Simulation summary

At the LAK on r2SCAN geometries level, an O vacancy (charge +1; the missing O was bonded to 2 Ga and 2 Zn; nearest metals Zn at 1.8 Å, Ga at 2.1 Å, Ga at 2.4 Å, Zn at 2.6 Å and Ga at 3.1 Å) in amorphous InGaZnO4 of low density (5.53 g/cm³) (remark: not checked against measurements; a learned potential made the glass; this form is never the stable one in HSE06) shows an rms width of the whole ESR spectrum from In, Ga and H hyperfine coupling of 57.1 mT, an rms EPR linewidth ΔB_rms (whole pattern, In, Ga and H hyperfine structure, top-contributing nucleus left out) of 2.6 mT and a spin participation ratio (as a fraction of a cell of about 170 atoms) of 0.042.
At the LAK on r2SCAN geometries level, an O vacancy (charge +1; the missing O was bonded to 2 In, 1 Ga and 1 Zn; nearest metals Zn at 2.1 Å, In at 2.2 Å, In at 2.3 Å, Ga at 2.5 Å and In at 3.3 Å) in a-In–Ga–Zn–O with cation ratio In:Ga:Zn = 1:2:1 (remark: not checked against measurements; a learned potential made the glass; this form is never the stable one in HSE06) shows an rms width of the whole ESR spectrum from In, Ga and H hyperfine coupling of 145.8 mT, an rms EPR linewidth ΔB_rms (whole pattern, In, Ga and H hyperfine structure, top-contributing nucleus left out) of 28.8 mT and a spin participation ratio (as a fraction of a cell of about 170 atoms) of 0.072.